{"formula": "baddeleyite-type HfO2", "case": "Nb–Ba defect pair (Nb(Hf)–Ba(Hf)), charge 0, spin 1/2, about C1 symmetry, nucleus: O with 2 Hf at 2.00 to 2.06 Å, 1 O at 2.04 Å and 1 Ba at 2.45 Å, 2.04 Å from the atom with the most spin", "xc": "DD-PBE0 on HSE06 geometries", "remark": "this charge is never the stable one", "isotropic ¹⁷O hyperfine coupling a [MHz]": -63.2, "axial ¹⁷O hyperfine coupling b (A∥ = a + 2b) [MHz]": -71.8, "quadrupole coupling eQVzz/h of ¹⁷O [MHz]": -6.19, "net spin on the atom (in its Voronoi cell) [electrons]": 0.424}
{"formula": "HfSiO4", "sg": "#141", "case": "Co-on-Hf substitution, charge -2, spin 3/2, about Cs symmetry, nucleus: O with 1 Si at 1.61 Å, 1 Co at 2.15 Å and 1 Hf at 2.16 Å, 2.15 Å from the atom with the most spin, mean of 2 alike", "xc": "DD-PBE0 on HSE06 geometries", "isotropic ¹⁷O hyperfine coupling a [MHz]": -12.6, "axial ¹⁷O hyperfine coupling b (A∥ = a + 2b) [MHz]": -1.80, "net spin on the atom (in its Voronoi cell) [electrons]": 0.024}
{"formula": "corundum (Al2O3)", "case": "H–Ga defect pair (H(i)–Ga(Al)), charge 0, spin 1/2, about C3 symmetry, nucleus: O with 4 Al at 1.87 to 1.99 Å and 1 H at 2.02 Å, 2.02 Å from the atom with the most spin, mean of 3 alike", "xc": "DD-PBE0 on HSE06 geometries", "remark": "this charge is never the stable one", "isotropic ¹⁷O hyperfine coupling a [MHz]": -37.4, "axial ¹⁷O hyperfine coupling b (A∥ = a + 2b) [MHz]": -9.23, "quadrupole coupling eQVzz/h of ¹⁷O [MHz]": 2.22, "net spin on the atom (in its Voronoi cell) [electrons]": 0.049}
{"formula": "ordered Hf0.5Zr0.5O2", "sg": "#7", "case": "W–La defect pair (W(Hf)–La(Zr)), polar orthorhombic phase, Hf and Zr in alternate (001) planes, charge -2, spin 3/2, about C1 symmetry, nucleus: O with 1 Hf at 2.03 Å and 2 Zr at 2.04 to 2.15 Å, 2.85 Å from the atom with the most spin", "xc": "HSE06", "isotropic ¹⁷O hyperfine coupling a [MHz]": -9.97, "axial ¹⁷O hyperfine coupling b (A∥ = a + 2b) [MHz]": -0.99, "net spin on the atom (in its Voronoi cell) [electrons]": 0.040, "net s spin on the atom (in its PAW sphere) [electrons]": 0.003, "net p spin on the atom (in its PAW sphere) [electrons]": 0.011}
{"formula": "monoclinic ZrO2", "sg": "P21/c", "case": "Au on Zr's site, charge +2, spin 1/2, about C1 symmetry, nucleus: O with 1 Au at 2.07 Å and 3 Zr at 2.25 to 2.61 Å, 2.56 Å from the atom with the most spin", "xc": "r²SCAN on HSE06 geometries", "remark": "in a test radical the isotropic part was over 25% off the all-electron value", "isotropic ¹⁷O hyperfine coupling a [MHz]": -13.4, "axial ¹⁷O hyperfine coupling b (A∥ = a + 2b) [MHz]": -11.2}